Calculated properties

amorphous-phase InGaZnO<sub>4</sub>, O atom (bonded to 2 Ga and 1 Zn; 3.86 Å from the defect) at an O vacancy (charge 0; the missing O was bonded to 1 Ga and 2 Zn; nearest metals Zn at 1.8 Å, Zn at 2.4 Å, Ga at 3.5 Å, Zn at 3.6 Å and Zn at 3.6 Å) / LAK on r2SCAN geometries (remark: such values missed their lab check; a learned potential made the glass; it may ionize in a larger cell; includes a lasting rearrangement of the glass) / ¹⁷O quadrupole coupling C_Q (eQV_zz/h) 4.81 MHz